{"formula": "Na-Al co-doped wurtzite ZnO with 8.33% Na and 8.33% Al on the cation sites", "case": "stress-free, one quasi-random Zn40Na4Al4O48 cell", "xc": "r²SCAN", "remark": "not checked against measurements", "square of the thickness-mode electromechanical coupling factor kt [%]": 8.8}
{"formula": "HCl-treated amorphous InGaZnO4 (bare before treatment, 1.7 HCl/nm² adsorbed)", "case": "1.16 nm² cell", "xc": "r2SCAN+rVV10", "remark": "a rebuilt layer, which a real surface needn't reach; one patch of a glass that a learned potential made", "mean Bader charge before modification of surface Zn bonded to 1 Cl of the added atoms [e]": 1.28, "mean Bader charge of surface Zn bonded to 1 added Cl, after modification [e]": 1.30, "average backbond length to O before the modification for surface Zn bound to 1 of the added Cl (intact backbonds only) [Å]": 1.903, "mean bond distance from surface Zn carrying 1 added Cl to its back-bonded O neighbors, intact bonds, after modification [Å]": 1.965}
{"formula": "gas-phase SiH4 activation by MoCl4 through oxidative addition to yield MoH(SiH3)Cl4", "xc": "transition-state theory with Eckart tunneling on r2SCAN-D4//ωB97X-D3(BJ)", "remark": "the same calculation in ωB97M-V missed its lab check on rates; part of the path wasn't followed, so the barrier may be higher; needs a change of spin, so may be far slower; may be far slower at low pressure; a path in another spin may be far faster", "base-10 logarithm of the bimolecular rate constant in cm³ molecule⁻¹ s⁻¹ for the singlet path at 100 °C in the high-pressure limit": -30.9, "base-10 logarithm of the bimolecular rate constant in cm³ molecule⁻¹ s⁻¹ for the singlet path at 200 °C in the high-pressure limit": -27.2, "base-10 logarithm of the bimolecular rate constant in cm³ molecule⁻¹ s⁻¹ for the singlet path at 300 °C in the high-pressure limit": -24.7, "base-10 logarithm of the bimolecular rate constant in cm³ molecule⁻¹ s⁻¹ for the singlet path at 400 °C in the high-pressure limit": -23.0}
{"formula": "the reaction Si2H6* → SiH3SiH2* + H* on Si-terminated CoSi2(111) precovered with 6.3 CH2CHCH2 per nm²", "case": "1.12 nm² cell", "xc": "RPBE//rev-vdW-DF2", "remark": "the surface itself rearranges; the search may have missed a lower arrangement of the layer; the barrier may be too low, as DFT didn't follow the whole path; a lower path may have been missed; the reactant is unbound in this method, so this means little", "reaction barrier measured from the adsorbed reactant [eV]": 2.63}
{"formula": "unmodified tungsten (110)", "case": "ordered monolayer of the thiol C11H24OS (R-SH → RS* + ½ H2, R = 11-hydroxyundecyl)", "xc": "rev-vdW-DF2", "remark": "this kind of calculation missed its lab check", "most favourable monolayer density in terms of energy per molecule (of 3.54, 4.04 and 4.72) [molecules/nm²]": 3.54}
{"formula": "4H-SiC", "case": "Ti_i center, 4H polytype, charge +3, spin 1/2, about Cs symmetry, nucleus: Si with 4 C at 1.77 to 2.13 Å and 1 Ti at 2.23 Å, 2.23 Å from the atom with the most spin", "xc": "HSE", "remark": "the isotropic part lacks core polarization", "smallest-magnitude principal value of the ²⁹Si hyperfine tensor [MHz]": -1.95, "²⁹Si A-tensor principal component of second-largest magnitude [MHz]": 10.6, "²⁹Si HF tensor principal value Aii (largest in magnitude) [MHz]": 10.6}
{"formula": "the aqueous oxidation of the Ge-H bond of GeH(GeH3)2-H (a cluster model of germanium) by HO2⁻", "case": "2 further explicit waters, etchant at 1 mol/L, one-step oxidation", "xc": "ωB97M-V/SMD//B3LYP-D4", "remark": "this method missed its lab check", "electronic energy of the pre-reaction complex with respect to the separated reactants [kJ/mol]": -25.2, "electronic energy of the product complex relative to the isolated reactants [kJ/mol]": -386.0}
{"formula": "polar orthorhombic (Pca21) HfO2 with 6.25% Si on the cation sites, the dopants filling adjacent cation planes in turn, normal to the b axis", "case": "stress-free, Hf30Si2O64 cell, uniform polarization reversal with oxygen crossing the cation planes, through Pbcm", "xc": "DFT-LDA", "remark": "not checked against measurements", "ferroelectric switching energy barrier [meV per formula unit]": 182.5, "energy difference between the reversed and initial states at fixed dopant positions [meV per formula unit]": 5.6, "half the switched polarization along c [μC/cm²]": 76.9}
{"formula": "amorphous Ga-Zn oxide (Ga:Zn = 1:2)", "case": "Zn atom (bonded to 4 O; 3.71 Å from the defect) at interstitial H (charge -1; as a hydroxyl; nearest metals Ga at 2.3 Å, Ga at 2.5 Å, Ga at 2.6 Å, Zn at 3.1 Å and Zn at 3.1 Å)", "xc": "r²SCAN", "remark": "such values missed their lab check; a learned potential made the glass; metals trap two of the electrons, and in HSE06 such forms are almost never as stable as charge +1", "⁶⁷Zn quadrupole coupling C_Q (eQV_zz/h) [MHz]": 15.6, "asymmetry parameter η of the electric field gradient tensor": 0.23}
{"formula": "interstitial N segregated to the (112)[1-10] STGB of C11b-structured MoSi2", "case": "one solute atom per 0.82 nm²", "xc": "r²SCAN", "remark": "not checked against measurements", "solute-induced change in the work of separation per solute atom in the Rice-Wang model, lowest-energy site on either fracture surface (negative = embrittling) [eV]": -1.76, "ΔW_sep (solute at its lowest-energy fracture-surface site) [J/m²]": -0.34, "E_seg^FS (interstitial in bulk MoSi2 → lowest-energy site on either fracture surface, negative = bound) [eV]": -3.34}
{"formula": "Heusler Cu2TiIn", "sg": "Fm-3m", "case": "r2SCAN structure", "xc": "r2SCAN + Boltzmann transport with a constant relaxation time", "remark": "this method missed its lab check on Hall coefficients for a constant mean free path", "initial slope dρ_H/dB of the ordinary Hall resistivity at 295 K (negative if electron-like) [×10⁻¹⁰ m³/C]": -2.34}
{"formula": "polar orthorhombic (Pca21) HfO2 with Ce on 9.38% of the cation sites", "case": "stress-free, one quasi-random Hf29Ce3O64 cell", "xc": "GGA-PBEsol", "remark": "not checked against measurements", "VRH bulk modulus [GPa]": 216, "arithmetic mean of the Voigt and Reuss shear moduli [GPa]": 105}
{"formula": "Zr3Al", "sg": "Pm-3m", "case": "Zr on Al's site", "xc": "PBEsol + dilute-defect thermodynamics", "remark": "not checked against measurements", "low-T effective defect formation energy, E_f^eff, for the on-stoichiometry crystal [eV]": 0.87}
{"formula": "anatase TiO2(101) following replacement of oxygen by chlorine on the bare surface, 2.6 O/nm² removed and 2 Cl added per O", "case": "1.16 nm² cell", "xc": "HSE06//r2SCAN+rVV10", "vacuum level shift relative to the unmodified surface, referenced to the electrostatic potential deep in the slab [eV]": 1.05}
{"formula": "Se vacancy with added N near the interface of amorphous HfO2 on monolayer WSe2", "case": "1.6 Å into the monolayer WSe2 from interface 1", "xc": "r2SCAN+rVV10", "remark": "one site in one model; the same calculation in HSE06 missed its lab check", "energy separation from the monolayer WSe2 VBM up to the (0/-1) transition level [eV]": 0.19}
{"formula": "an O vacancy near the interface of HfO2/SiO2 on Si(110)", "case": "1.5 Å into the amorphous HfO2 from interface 2, the first interface of SiO2 with HfO2, at a site bonded to 3 Hf", "xc": "HSE", "remark": "one site in one model; a lower structure may be missing; this method missed its lab check", "effective correlation energy U_eff at charge state +1 [eV]": 0.58}
{"formula": "Ta/Mo(110) (single adatom)", "xc": "GGA-PBEsol", "remark": "the same calculation in r2SCAN+rVV10 missed its lab check on metal adatoms", "atomic adsorption energy with respect to the isolated atom (negative means binding) [eV]": -7.678}
{"formula": "Cu", "sg": "Fm-3m", "case": "under a constant hydrostatic pressure of 4 GPa, in tension along [100], other stresses relaxed, stress and strain counted from the hydrostatic state", "xc": "r²SCAN", "remark": "past the first instability in r2SCAN", "tensile Cauchy stress σ at a strain of 40% [GPa]": 31.9, "tensile Cauchy stress σ at a strain of 42.5% [GPa]": 31.6, "tensile Cauchy stress σ at a strain of 45% [GPa]": 31.2}
{"formula": "monoclinic HfO2", "sg": "P2_1/c", "case": "N_i center, charge +1, C1 symmetry", "xc": "r²SCAN", "minimum N-O bond distance at the defect site [Å]": 1.462, "net spin magnetic moment [μB]": 0}
{"formula": "near-interface Ge dangling bond with two Si and one Ge back-bonds at SiO2 on strain-relaxed Si0.25Ge0.75(001)", "case": "1.4 Å into the Si0.25Ge0.75 from interface 1, total charge 0, reaction: Ge• + H2O → Ge-OH + H", "xc": "RPBE", "remark": "one path at one site in one model; the released atom ends up bonded, not free; not checked against measurements", "forward reaction barrier [eV]": 1.35, "reverse activation energy [eV]": 0.80, "reaction energy (negative = exothermic) [eV]": 0.55}
{"formula": "0°-aligned InSe bilayer with one layer shifting laterally from AbbA BccB to AbbA CaaC registry", "case": "under a vertical pressure of 2 GPa, sites lettered from the bottom, anions in capitals", "xc": "optB86b-vdW", "remark": "not checked against measurements; sensitive to the choice of valence shells", "shear-type domain boundary energy (Frenkel-Kontorova) [eV/nm]": 0.932, "line energy of a tensile domain wall in the Frenkel-Kontorova model [eV/nm]": 1.546, "domain wall width w_tensile (FK model) [nm]": 3.77}
{"formula": "TiN(111), with a full layer of O in the places of the next N, after adsorbing 19.4 F per nm²", "case": "0.93 nm² cell", "xc": "r2SCAN+rVV10", "remark": "a rebuilt layer, which a real surface needn't reach", "total number of ruptured back bonds in the cell": 36}
{"formula": "gas-phase reaction Ru(EtCp)Et(CO)2 → Ru(EtCp)(CO)2 + Et", "xc": "a collision-limit estimate on ωB97M-V//PBE0-D3(BJ)", "remark": "not checked against measurements", "upper bound on log10(k∞/s⁻¹) at 200 °C": -3.4, "upper bound on log10(k∞/s⁻¹) at 300 °C": 0.7, "upper bound on log10(k∞/s⁻¹) at 400 °C": 3.7}
{"formula": "β-Si3N4", "sg": "P6_3/m", "case": "Ga_Si center, charge -1, no free-carrier scattering, 1e20 defects/cm³", "xc": "r2SCAN + T-matrix and Boltzmann transport", "remark": "this method missed its lab check on dopants that give free carriers; this method makes the pure crystal's conductivity far too high", "mean phonon-defect scattering rate at 2 THz (mass perturbation only) [ns⁻¹]": 0.32, "mean phonon-defect scattering rate at 3 THz (mass perturbation only) [ns⁻¹]": 2.5, "mean phonon-defect scattering rate at 4 THz (mass perturbation only) [ns⁻¹]": 7.7, "mean phonon-defect scattering rate at 6 THz (mass perturbation only) [ns⁻¹]": 75, "mean phonon-defect scattering rate at 8 THz (mass perturbation only) [ns⁻¹]": 72, "mean phonon-defect scattering rate at 12 THz (mass perturbation only) [ns⁻¹]": 48}
{"formula": "low quartz (SiO2)", "case": "Mg_Si-C_Si complex, charge -1, C1 symmetry, local vibrational mode: the highest of 2, mainly a stretch of O-C", "xc": "HSE06 at r2SCAN's lattice", "remark": "its lab check passed, but had no case like this", "ν_harm [cm⁻¹]": 1785}
{"formula": "the aqueous cleavage of the Ge-N bond of Ge(OH)3-NH2 (a cluster model of the oxidised surface of a nitride of Ge) by HF", "case": "3 further explicit waters, etchant at 1 mol/L, associative path", "xc": "ωB97M-V/SMD//B3LYP-D4", "remark": "this method missed its lab check; a structure keeps a stray imaginary mode", "electronic energy of the second transition state (Ge–N bond breaking) with respect to the isolated reactants [kJ/mol]": -59.1}
{"formula": "gallium zinc oxide (amorphous, 1 Ga per 5 Zn)", "case": "O atom (bonded to 4 Zn; 3.15 Å from the defect) at an O vacancy (charge +2; the missing O was bonded to 1 Ga and 2 Zn; nearest metals Zn at 2.0 Å, Ga at 2.0 Å, Zn at 2.5 Å, Zn at 3.2 Å and Ga at 3.2 Å)", "xc": "LAK on r2SCAN geometries", "remark": "such values missed their lab check; a learned potential made the glass; the sign means little, as η is near 1", "oxygen-17 quadrupolar coupling C_Q [MHz]": 1.21}
{"formula": "bare, unpassivated (0001) surface of the α polymorph of Al2O3", "case": "C atom (bonded to 3 H and C; one of 4 alike) of intact adsorbed SiH3(NiPr2), coverage 0.73 per nm²", "xc": "r2SCAN on r2SCAN+rVV10 geometries", "remark": "at best metastable, as a reacted form is lower", "Bader charge on C in the ground state [e]": -0.01, "QTAIM charge of C in the presence of the core hole, including the hole's charge [e]": -1.11, "ΔN_Bader of the adsorbate (core-hole state minus ground state, overestimates charge transfer)": 0.08, "CLS_max − CLS_min for C 1s over like atoms (initial state) [eV]": 0.31}
{"formula": "CoSi", "sg": "P2_13", "case": "V_Co center", "xc": "RPBE + dilute-defect thermodynamics with r2SCAN vibrations", "remark": "the same calculation in r2SCAN missed its lab check on diffusion in compounds; the vibrations' electronic state is unsure", "log10 ceq (per lattice site) at 400 °C, stoichiometric composition": -8.0, "log10 ceq (per lattice site) at 400 °C, Co-rich by 0.2 at.%": -10.8, "log10 ceq (per lattice site) at 400 °C, Si-rich by 0.2 at.%": -2.4}
{"formula": "gaseous SbF5", "case": "name: antimony pentafluoride", "xc": "binary-encounter-Bethe (BEB) theory on Hartree-Fock orbitals with an ωB97M-V threshold", "remark": "not checked against measurements; its ionization threshold is unsure", "maximum total electron-impact ionization cross section [Å²]": 7.27, "electron energy at which the ionization cross section peaks [eV]": 124}
{"formula": "electron-impact cracking of SnCl2(AsH3) gas to SnCl(AsH3)⁺ + Cl + 2e⁻", "xc": "PBE0-D3(BJ)//ωB97X-D3(BJ)", "remark": "not checked against measurements", "Eth (thermochemical, 0 K) [eV]": 10.37}
{"formula": "vacuum-separated ZrO2 (111) slab containing 5 cation planes and constructed from the non-centrosymmetric orthorhombic structure (space group Pca2_1)", "case": "polar axis c, with 5 H2O taken up on each face per 46 Å² cell", "xc": "r2SCAN+rVV10", "remark": "not checked against measurements", "average bond length of OH coordinated to 2 cations on the negatively polarized surface [Å]": 2.16, "average net Bader charge of 2-fold cation-coordinated OH at the negative polar surface [e]": -0.69, "mean Bader charge of H2O bound to no cations (at the polarization's negative face) [e]": 0.00, "mean metal–H2O distance for H2O bonded to 1 metal atom at the negative polar face [Å]": 2.36, "mean q_Bader of H2O bound to 1 cation (P− surface) [e]": 0.01}